Task: estimate the r2SCAN result for La6AuAl2 [P-62m].
Answer: mean net atomic charge of La from Bader analysis 0.80 e, mean net atomic charge of Au from Bader analysis -1.89 e and mean net atomic charge of Al from Bader analysis -1.45 e

Task: estimate the r2SCAN result for Ni12ZnB5 [Immm].
Answer: mean net atomic charge of Ni from Bader analysis 0.06 e, mean net atomic charge of Zn from Bader analysis 0.19 e and mean net atomic charge of B from Bader analysis -0.18 e

Q: What does r2SCAN give for La3Ir2B2N3 [I4/mmm]?
A: The mean net atomic charge of La from Bader analysis is 1.79 e, the mean net atomic charge of Ir from Bader analysis is -0.67 e, the mean net atomic charge of B from Bader analysis is 0.89 e and the mean net atomic charge of N from Bader analysis is -1.93 e.

Task: estimate the r2SCAN result for Ga3Al2P3S3 [No. 25].
Answer: mean net atomic charge of Ga from Bader analysis 0.98 e, mean net atomic charge of Al from Bader analysis 2.30 e, mean net atomic charge of P from Bader analysis -1.11 e and mean net atomic charge of S from Bader analysis -1.40 e

Q: What does r2SCAN give for Sr2Ru7B8 [No. 84]?
A: The mean net atomic charge of Sr from Bader analysis is 1.38 e, the mean net atomic charge of Ru from Bader analysis is -0.14 e and the mean net atomic charge of B from Bader analysis is -0.22 e.

Q: What does r2SCAN give for aluminum vanadate [No. 30]?
A: The mean net atomic charge of Al from Bader analysis is 2.60 e, the mean net atomic charge of V from Bader analysis is 2.37 e and the mean net atomic charge of O from Bader analysis is -1.24 e.

Q: What does r2SCAN give for Na4LiCe3S8 [No. 166]?
A: The mean net atomic charge of Na from Bader analysis is 0.87 e, the mean net atomic charge of Li from Bader analysis is 0.92 e, the mean net atomic charge of Ce from Bader analysis is 1.96 e and the mean net atomic charge of S from Bader analysis is -1.28 e.

Task: estimate the r2SCAN result for Sr3PdZn2 [No. 62].
Answer: mean net atomic charge of Sr from Bader analysis 1.23 e, mean net atomic charge of Pd from Bader analysis -1.45 e and mean net atomic charge of Zn from Bader analysis -1.12 e

Task: estimate the r²SCAN+U+rVV10 result for Ca3Mn5Cl16 [No. 8].
Answer: mean net atomic charge of Ca from Bader analysis 1.58 e, mean net atomic charge of Mn from Bader analysis 1.46 e and mean net atomic charge of Cl from Bader analysis -0.75 e

Q: What does r²SCAN+rVV10 give for As2TeSe2 [No. 160]?
A: The mean net atomic charge of As from Bader analysis is 0.47 e, the mean net atomic charge of Te from Bader analysis is -0.03 e and the mean net atomic charge of Se from Bader analysis is -0.45 e.

Task: estimate the r2SCAN result for Ni8Zn2In [No. 12].
Answer: mean net atomic charge of Ni from Bader analysis -0.13 e, mean net atomic charge of Zn from Bader analysis 0.27 e and mean net atomic charge of In from Bader analysis 0.51 e

Task: estimate the r²SCAN+rVV10 result for TlLaSiSe4 [P21].
Answer: mean net atomic charge of Tl from Bader analysis 0.64 e, mean net atomic charge of La from Bader analysis 1.87 e, mean net atomic charge of Si from Bader analysis 2.23 e and mean net atomic charge of Se from Bader analysis -1.19 e

Task: estimate the r2SCAN result for CaCTeO5 [No. 61].
Answer: mean net atomic charge of Ca from Bader analysis 1.67 e, mean net atomic charge of C from Bader analysis 2.36 e, mean net atomic charge of Te from Bader analysis 2.41 e and mean net atomic charge of O from Bader analysis -1.29 e

Task: estimate the r²SCAN+rVV10 result for KVPS5 [No. 12].
Answer: mean net atomic charge of K from Bader analysis 0.84 e, mean net atomic charge of V from Bader analysis 1.59 e, mean net atomic charge of P from Bader analysis 1.68 e and mean net atomic charge of S from Bader analysis -0.82 e

Q: What does r²SCAN+rVV10 give for LaBrCl2 [No. 11]?
A: The mean net atomic charge of La from Bader analysis is 2.10 e, the mean net atomic charge of Br from Bader analysis is -0.66 e and the mean net atomic charge of Cl from Bader analysis is -0.72 e.

Task: estimate the r2SCAN result for Y3PdSn3 [No. 12].
Answer: mean net atomic charge of Y from Bader analysis 1.59 e, mean net atomic charge of Pd from Bader analysis -1.18 e and mean net atomic charge of Sn from Bader analysis -1.20 e